{"formula": "rhombohedral Ta₃W(PO₄)₆", "sg": "R3", "xc": "r2SCAN+U", "W local moment [μB]": 1.51}
{"formula": "orthorhombic Mn₃FeRh₂As₃", "sg": "Amm2", "xc": "r²SCAN", "Fe local moment [μB]": -2.54}
{"formula": "triclinic YbZn₂(PO₄)₂", "sg": "P1̄", "xc": "r²SCAN", "Yb local moment [μB]": 0.16}
{"formula": "rhombohedral Tl₂U₃NpO₁₂", "sg": "R3̄m", "xc": "r2SCAN+U", "Np local moment [μB]": 2.60}
{"formula": "cubic V₃Mn", "sg": "Pm3̄n", "xc": "r²SCAN", "V local moment [μB]": -0.39, "Mn local moment [μB]": 2.54}
{"formula": "orthorhombic Sr₄NiRuO₈", "sg": "Cmmm", "xc": "r2SCAN+U", "Ni local moment [μB]": 1.18, "Ru local moment [μB]": 1.54}
{"formula": "NbFe4Ir", "sg": "F-43m", "xc": "r²SCAN", "Nb local moment [μB]": -0.62, "Fe local moment [μB]": 2.65, "Ir local moment [μB]": 0.64}
{"formula": "Hf3NbCo8", "sg": "R3m", "xc": "r²SCAN", "Nb local moment [μB]": 0.04}
{"formula": "tetragonal La₂NiRh₄As₃", "sg": "P4̄m2", "xc": "r²SCAN", "Ni local moment [μB]": 0.67}
{"formula": "V5Cr4Rh", "sg": "P4/mmm", "xc": "r²SCAN", "Rh local moment [μB]": 0.04}
{"formula": "La4RuSi", "sg": "C2/c", "xc": "r²SCAN", "Ru local moment [μB]": 0.03}
{"formula": "rhombohedral Sc₂FeRu₃", "sg": "R3̄m", "xc": "r²SCAN", "Sc local moment [μB]": -0.18, "Fe local moment [μB]": 2.70, "Ru local moment [μB]": 0.06}
{"formula": "monoclinic Ba₄SrAg", "sg": "P2₁/m", "xc": "r²SCAN", "Sr local moment [μB]": 0.10}
{"formula": "rhombohedral BaLa₂Ni₉", "sg": "R3̄m", "xc": "r²SCAN", "Ba local moment [μB]": -0.03, "La local moment [μB]": -0.06}
{"formula": "Li2PuMo2O10", "sg": "P-1", "xc": "r²SCAN", "Pu local moment [μB]": 1.64}
{"formula": "triclinic Ca₂MnV₂O₈·2H₂O", "sg": "P1̄", "xc": "r2SCAN+U", "Mn local moment [μB]": 4.18, "V local moment [μB]": 0.04}
{"formula": "monoclinic Rb₃La₂CeTe₆", "sg": "C2/m", "xc": "r2SCAN+rVV10", "Ce local moment [μB]": 1.04}
{"formula": "tetragonal K₄CuNp₃O₁₂", "sg": "I4/mmm", "xc": "r²SCAN", "Cu local moment [μB]": 0.62}
{"formula": "trigonal CeUVO₆", "sg": "P3̄1c", "xc": "r2SCAN+U", "Ce local moment [μB]": 0.96, "U local moment [μB]": 0.11, "V local moment [μB]": 1.47}
{"formula": "monoclinic K₃MnNp₂Te₆", "sg": "C2/m", "xc": "r2SCAN+rVV10", "Mn local moment [μB]": 4.51, "Np local moment [μB]": 3.67}
{"formula": "tetragonal NpOs₂Si₂", "sg": "I4/mmm", "xc": "r²SCAN", "Np local moment [μB]": 3.59, "Os local moment [μB]": -0.09}
{"formula": "Sr5Ca4", "sg": "I4/mmm", "xc": "r²SCAN", "Ca local moment [μB]": 0.06}
{"formula": "monoclinic NaIn₂MoF₈", "sg": "C2/m", "xc": "r2SCAN+U", "Mo local moment [μB]": 1.74}
{"formula": "trigonal PaPuMoO₆", "sg": "P3̄1c", "xc": "r2SCAN+U", "Pa local moment [μB]": 0.08, "Pu local moment [μB]": 3.77, "Mo local moment [μB]": 1.65}
{"formula": "CoCr2Te4", "sg": "C2/m", "xc": "r²SCAN", "Co local moment [μB]": 1.54, "Cr local moment [μB]": 3.21}
{"formula": "rhombohedral NaZn(CO₃)₂", "sg": "R3̄", "xc": "r²SCAN", "Zn local moment [μB]": 0.06, "O local moment [μB]": 0.10}
{"formula": "monoclinic Ni₆Rh₂Pt", "sg": "C2/m", "xc": "r²SCAN", "Rh local moment [μB]": 0.86, "Pt local moment [μB]": 0.39}
{"formula": "orthorhombic ScTi₂In", "sg": "Cmcm", "xc": "r²SCAN", "Sc local moment [μB]": 0.33, "Ti local moment [μB]": 1.29, "In local moment [μB]": -0.09}
{"formula": "hexagonal Y₆ZnSn₂", "sg": "P6̄2m", "xc": "r²SCAN", "Zn local moment [μB]": -0.06, "Sn local moment [μB]": -0.07}
{"formula": "monoclinic RbCoCrTe₃", "sg": "P2₁/m", "xc": "r2SCAN+rVV10", "Co local moment [μB]": -2.15, "Cr local moment [μB]": 3.09}
{"formula": "monoclinic Sr₈CuAg₂", "sg": "Cm", "xc": "r²SCAN", "Cu local moment [μB]": 0.04}
{"formula": "rhombohedral Sr₃SbO₆", "sg": "R3̄", "xc": "r²SCAN", "O local moment [μB]": 0.16}